Calculated properties

crystal & symmetry & system & experimental value & method & result \\
\hline
Te (tellurium) & P2_12_12_1, orthorhombic & (010) surface plane, d_slab = 12.7 Å & bulk Te (helical chains): band gap = 0.33 eV & HISS+SOC & theoretical band gap 0.70 eV \\
LiSrP & P-6m2 & - & - & DFT (r2SCAN) & volume 22.5 Å³/atom \\